According to r2SCAN-D4//ωB97X-D3(BJ), the gas-phase dissociative ionization e⁻ + NbCl5(py) → NbCl5 + pyridine⁺ + 2 e⁻ (py: pyridine) (remark: not checked against measurements) has a 0 K thermochemical threshold energy of 9.91 eV.

At the r²SCAN level, HfO2 in the polar orthorhombic Pca2_1 structure with S substituted on 3.12% of the anion sites (stress-free, Hf32O62S2 cell) (remark: not checked against measurements) shows a polycrystalline bulk modulus in the Hill approximation of 212 GPa and a GH of 110 GPa.

According to PBEsol (partly with r2SCAN force constants) + T-matrix and Boltzmann transport, a tin atom occupying an antimony lattice site (Sn_Sb) in zinc-blende gallium antimonide (charge -1, no free-carrier scattering, 1e20 defects/cm³) (remark: the same calculation in r2SCAN missed its lab check on dopants that give free carriers; the defect's scattering is probably a little low; the host's gap nearly or wholly closes in this functional) has an average rate of phonon scattering by defects at 0.5 THz of 0.0099 ns⁻¹, an average rate of phonon scattering by defects at 1 THz of 0.37 ns⁻¹, an average rate of phonon scattering by defects at 1.5 THz of 18 ns⁻¹, an average rate of phonon scattering by defects at 2 THz of 10 ns⁻¹ and an average rate of phonon scattering by defects at 3 THz of 0.34 ns⁻¹.

At the r²SCAN level, Ni impurity at the (11-23) symmetric tilt boundary with [1-100] tilt axis in hexagonal close-packed Ru (one solute atom per 0.83 nm²) (remark: only its sign was checked against measurements; the host has moments that may be an artifact) shows a Rice-Wang change in work of separation per solute atom, solute at its most stable site on either fracture surface (negative if embrittling) of -0.50 eV and a W_sep(segregated) − W_sep(clean), solute at the lowest-energy site on either fracture surface of -0.10 J/m².

At the transition-state theory with Eckart tunneling on PBE0-D3(BJ)//ωB97X-D3(BJ) level, the ligand redistribution SnH2(CH3)2(g) + BH3(g) → SnH3(CH3)(g) + BH2CH3(g) (remark: not checked against measurements) shows a log₁₀[k∞(100 °C)/(cm³ molec⁻¹ s⁻¹)] of -16.0, a log₁₀[k∞(200 °C)/(cm³ molec⁻¹ s⁻¹)] of -15.4, a log₁₀[k∞(300 °C)/(cm³ molec⁻¹ s⁻¹)] of -15.0 and a log₁₀[k∞(400 °C)/(cm³ molec⁻¹ s⁻¹)] of -14.7.

According to r2SCAN+rVV10, the reaction Ge-Se + H2 → Ge-H + H-Se of one molecule with one Ge-Se bond in GeSe (amorphous) (mean over 3 typical bonds) (remark: barely checked against measurements; a learned potential made the glass; probably about 0.2 eV too low, to judge by coupled cluster on molecules; many such bonds gave no path; at some sites the attacked bond doesn't fully break; at some sites it includes a lasting rearrangement of the glass) has an energy of the transition state with respect to the separated reactants (free molecule and glass) of 1.86 eV.

At the r²SCAN level, an O atom (bonded to 1 Ga and 2 Zn; 3.64 Å from the defect) at interstitial H (charge -1; as H on metal; nearest metals Zn at 1.7 Å, Zn at 1.7 Å, Ga at 2.9 Å, Zn at 3.2 Å and Zn at 3.2 Å) in amorphous Ga-Zn-O with Ga:Zn = 1:5 (remark: not checked against measurements; a learned potential made the glass; usually not the lowest form at this charge; without the cell's charged background, about 0.2 eV higher per unit of positive charge; with the core hole its sign may differ) shows an initial-state O 1s core-level shift (CLS) from the mean O binding energy in the defect-free film of -0.66 eV and an initial-state O 1s core-level binding energy shift relative to the same atom in the defect-free structure of 0.00 eV.

According to HISS, a silicon dangling bond bonded to three N with As substituted for the silicon atom, near the interface of Si3N4 on the polar faces of GaN (5.1 Å into the amorphous Si3N4 from interface 2, the N face, (000-1), of GaN against Si3N4) (remark: one site in one model; shallow levels aren't counted) has a preferred charge state in the p-type limit (Fermi level at the GaN VBM) of 0.00 e and a q(EF = E_CBM), GaN of -2 e.

At the ωB97M-V//r2SCAN+rVV10 level, the etch step (*Ge)3GeF + H2O(g) → (*Ge)2GeF(OH) + *GeH (H2O breaking the Ge-Ge back bond) on (111) surface of germanium with one F atop every top-layer Ge atom (1.25 nm² cell) (remark: r2SCAN+rVV10 missed its lab check on barriers) shows an intrinsic barrier from the adsorbed state of 2.06 eV, an ETS − E_separated reactants of 1.47 eV and a backward reaction barrier of 0.97 eV.

According to r²SCAN, interstitial Ta at the perfect screw dislocation in silicon (Si) in Fd-3m, cubic (Burgers vector 1/2⟨110⟩, line along ⟨110⟩, core structure: glide set, reconstructed with a double period, one defect per 15.4 Å of line) (remark: not checked against measurements) has a (0/-1) transition level above the bulk valence band maximum for the defect at the dislocation core of 0.45 eV, an ε(+2/+1) − E_VBM in the bulk of 0.13 eV, an ε(+1/0) − E_VBM in the bulk of 0.27 eV and an ε(0/-1) − E_VBM in the bulk of 0.65 eV.

According to PBE0-D3(BJ)/SMD//B3LYP-D4, HF attack on a Hf(OH)3-OHf(OH)3 cluster representing HfO2 with Hf–O bond rupture in aqueous medium (6 further explicit waters, etchant at 1 mol/L, a path on which the metal first binds the new group) (remark: this method missed its lab check; the metal has fewer neighbors than in many solids, so may react far more easily than its film; the metal may hold too few waters; ωB97M-V's barriers on metals are below measured ones; forms with a further bridge, which can be much lower, were left out) has a Gibbs free energy barrier at 25 °C (largest rise from the reactants or any preceding minimum) of 55.4 kJ/mol and a log10 of the Eyring rate constant per bond (s⁻¹) at 25 °C and 1 M etchant of 3.1.

At the ωB97M(2) with measured sublimation enthalpies level, the reaction WCl5(g) + 5/2 H2(g) → W(s) + 5 HCl(g) (remark: the same calculation in ωB97M-V missed its lab check) shows a ΔH_rxn(298 K) of 0.24 eV.

According to r²SCAN, Sb migration by the vacancy mechanism in TaC in Fm-3m (on C's site, paired with a vacancy of C) (remark: this method missed its lab check; may not be converged with the cell's size) has an Ea for diffusion at constant cv of 3.53 eV.

According to harmonic transition-state theory on rev-vdW-DF2, HI* + F* → HF* + I* on Rh(111) (11.9 F/nm² precoverage) (1.01 nm² cell) (remark: this method missed its lab check on clean surfaces' barriers; an adsorbed state may be short-lived; the path may rise further; only an estimate, as no saddle converged) has a log10 of the reverse rate coefficient in s⁻¹ per surface site at 300 °C, for unit coverages of the reacting species of -10.7.

At the rev-vdW-DF2 level, the band of the rock of CH3 bonded to Si (mixed with the antisymmetric Si-C stretch of CH3 bonded to Si; the 2nd highest in wavenumber of 3 such; 2 modes per cell) at the reacting site after the step O-H* + SiMe3(NMe2) → O-SiMe3* + HNMe2 on α-cristobalite SiO2(101) with 4.9 single silanols per nm² (1.6 nm² cell) (remark: not checked against measurements; the product may have lower forms) shows an out-of-plane IR intensity per cell of 1.1 km/mol.

At the HSE level, Al on Si's site next to B on Si's site in HfSiO4 in I41/amd (charge -1, spin 1/2, about Cs symmetry, nucleus: O with 1 B at 1.62 Å and 2 Hf at 2.31 to 2.36 Å, with the most spin) shows a ¹⁷O A-tensor eigenvalue of smallest magnitude of 72.9 MHz, an oxygen-17 hyperfine interaction tensor eigenvalue with the middle absolute value of 73.6 MHz, a ¹⁷O A-tensor eigenvalue of largest magnitude of -307 MHz and a core spin-polarisation contribution to A_iso(¹⁷O) of 108 MHz.

At the HSE level, O on N's site next to Si on B's site in h-BN in P63/mmc (at the measured lattice, charge +1, spin 1/2, about Cs symmetry, nucleus: B with 3 N at 1.44 to 1.45 Å, 3.21 Å from the atom with the most spin, mean of 2 alike) shows a boron-11 quadrupole coupling constant (QCC) of 3.70 MHz, an asymmetry of the EFG tensor of 0.05, an integrated spin magnetization in the atom's Voronoi volume of 0.006 electrons and a Np↑ − Np↓ in the atom's PAW sphere of 0.001 electrons.

At the G0W0@ωB97X-D3(BJ)//ωB97X-D3(BJ) level, gaseous W(vinyl)Cl5 (name: pentachloro(vinyl)tungsten) (remark: not checked against measurements) shows a binding energy of occupied level 19 counted down from the HOMO, degenerate levels counted once of 24.9 eV, a binding energy of occupied level 20 counted down from the HOMO, degenerate levels counted once of 25.2 eV and a binding energy of occupied level 21 counted down from the HOMO, degenerate levels counted once of 25.8 eV.

According to r²SCAN, interstitially incorporated Ti in amorphous Ru72B28 (relaxed from the largest voids, mean over sites) (remark: not checked against measurements; a learned potential made the glass) has an E_sol (ref. bulk Ti) of -1.14 eV.

According to HSE06 on HSE06+D3(BJ) geometries, a Hf atom (bonded to 5 O at 1.92 to 2.19 Å; 2.5 Å from the defect's centre; 6.7 Å into the amorphous HfO2 from the interface) at an O vacancy (charge +2; 5.2 Å into the amorphous HfO2 from the interface) in a stack of monolayer WS2 capped with amorphous HfO2 (remark: one small model of the interface; includes a wider rearrangement of the stack) has a ground-state intrinsic atomic orbital (IAO) charge on the hafnium atom of 1.57 e.

According to r²SCAN, an O atom (bonded to 1 In and 2 Ga at 1.82 to 2.14 Å) in amorphous In-Ga oxide (In:Ga = 3:1) (defect-free, quenched sample 5) (remark: such values missed their lab check; a learned potential made the glass) has an electric quadrupole coupling constant C_Q of the O-17 nucleus of 5.68 MHz and an asymmetry ηQ of the quadrupole coupling tensor of 0.43.

At the ωB97M-V with measured sublimation enthalpies and rev-vdW-DF2's formation energy of the solid level, the reaction Ni(iPr-dad)2(g) + SiH3Cl(g) → NiSi(s) + 2 iPr-dad(g) + H2(g) + HCl(g) (iPr-dad: 1,4-diisopropyl-1,4-diazabutadiene) (remark: this method missed its lab check) shows a ΔH_rxn(298 K) of -0.28 eV.

At the HSE06 on r2SCAN geometries level, an O atom (bonded to 2 In and 1 Zn; 3.28 Å from the defect) at two interstitial H from a split H2 (charge 0; as one H on metal and a hydroxyl; the metals nearest to either H are Zn at 1.7 Å, Zn at 1.7 Å, Zn at 2.3 Å, Zn at 2.4 Å and Zn at 2.6 Å) in amorphous In-Zn-O with In:Zn = 1:5 (remark: such values missed their lab check; a learned potential made the glass) shows an electric quadrupole coupling constant C_Q of the O-17 nucleus of 4.91 MHz.

According to PBEsol on rescaled r2SCAN geometries, a free-standing (10-10) slab, 0.44 nm thick, of Pd2Al3 in P-3m1, trigonal (4 atomic layers, both faces Al-terminated, 300 K, current along [0001]) (remark: not checked against measurements; very sensitive to the Fermi level) has a ballistic conductance per unit width of 1.23 G₀/nm, a ballistic conductance per unit cross-sectional area of 0.217 ×10¹⁵ S/m², a per-area ballistic conductance ratio (G/A)/(G/A)_bulk of 0.472 and a (σ/τ)/(σ/τ)_bulk at equal constant τ of 0.226.

At the DD-RSH-CAM level, a zirconium atom occupying a cadmium lattice site (Zr_Cd) in zinc-blende cadmium telluride shows a minimum Zr–Te interatomic distance in charge state +2 of 2.75 Å, a Δr(Zr) from the lattice site, q = +2 of 0.08 Å, a minimum Zr–Te interatomic distance in charge state +1 of 2.82 Å, a Δr(Zr) from the lattice site, q = +1 of 0.08 Å, a minimum Zr–Te interatomic distance in charge state 0 of 2.83 Å and a Δr(Zr) from the lattice site, q = 0 of 0.04 Å.

At the r²SCAN level, an O atom (bonded to 1 Ga and 3 Zn; 3.81 Å from the defect) at interstitial H (charge +1; as a hydroxyl; nearest metals In at 2.5 Å, Zn at 2.5 Å, Zn at 2.5 Å, Ga at 2.8 Å and Zn at 3.1 Å) in a-InGaZnO4 (remark: such values missed their lab check; a learned potential made the glass) shows an electric quadrupole coupling constant C_Q of the O-17 nucleus of -1.36 MHz and an asymmetry ηQ of the quadrupole coupling tensor of 0.61.

According to r2SCAN+rVV10, a rearranged configuration of clean monoclinic ZrO2(001) after HCl adsorption at 0.9 molecules/nm² (1.07 nm² cell) has a number of cleaved back bonds in the supercell of 0.

According to r²SCAN, GaAs (space group F-43m) doped with 3.4×10²⁰ cm⁻³ Ca occupying 1.56% of the Ga sublattice (periodic array of neutral dopants, at the undoped r2SCAN lattice, no spin-orbit coupling) (remark: the same calculation in HSE06 missed its lab check) has a calculated bandgap shift upon doping, measured between the host-like band edges of -0.014 eV.

According to r2SCAN+rVV10, the reaction Si-N + HCl → Si-Cl + H-N of one molecule with one Si-N bond in amorphous Si4O5N2 (at one 1.71 Å bond picked as typical, with the attacked Si bonded to 1 O and 3 N, and the leaving N to 3 Si at angles of 113° and 119° to the bond) (remark: a learned potential made the glass; the highest of 2 saddles; the attacked bond doesn't fully break) has a ΔE_ZPE at the TS (vs. free gas + empty glass) of 0.02 eV.

At the HSE06 at r2SCAN's lattice level, Li on Ga's site next to P on N's site in wurtzite GaN in P63mc (charge -2, C3v symmetry, local vibrational mode: the 2nd highest of 7, mostly of atoms other than the defect's Li, 2-fold degenerate) (remark: may lie within the host's longitudinal optical band) shows a mode frequency (harmonic) of 764 1/cm.

According to r²SCAN, an iron interstitial (Fe_i) in ordered AlSb0.125As0.875 in F-43m, cubic (an ordered alloy) (remark: a lower state may be missing) has a number of unpaired electrons per defect of charge +2 of 4, a number of unpaired electrons per defect of charge +1 of 3, a number of unpaired electrons per defect of charge 0 of 2, a m_loc(Fe), q = +2, PAW-sphere projection of 3.11 Bohr magnetons, a m_loc(Fe), q = +1, PAW-sphere projection of 2.77 Bohr magnetons and a m_loc(Fe), q = 0, PAW-sphere projection of 2.15 Bohr magnetons.

At the r2SCAN+rVV10//rev-vdW-DF2 level, the reaction AlH3(N(CH3)3)* → AlH3* + N(CH3)3* on Al-terminated Al3Ti(110) precovered with 17.9 Ti per nm² (1.4 nm² cell) (remark: the same calculation in rev-vdW-DF2 missed its lab check on clean surfaces' barriers; the surface itself rearranges; the program warned about an electronic state; further bonds break past the saddle) shows an energy of the activated complex relative to the reactant in the gas phase of -3.62 eV and a transition-state energy relative to that on the clean surface, both referenced to the gas phase of -2.65 eV.